Computed values

Formula, Symmetry, Theory, Calculated change of the functional's gap to the half-Heusler form [eV], Change of volume to the half-Heusler form [%]
LiZrGe, P4/nmm, the relaxation of a second structure type (r2SCAN), 0.00, 13.9
tetragonal NaCdAs, "P4/nmm, no. 129", the relaxation of a second structure type (r2SCAN+rVV10), -0.31, -0.5
tetragonal NiRhAs, "P4/nmm, no. 129", the relaxation of a second structure type (r2SCAN), 0.00, 10.1
tetragonal NaMgAs, "P4/nmm, no. 129", the relaxation of a second structure type (r2SCAN+rVV10), -0.13, 0.0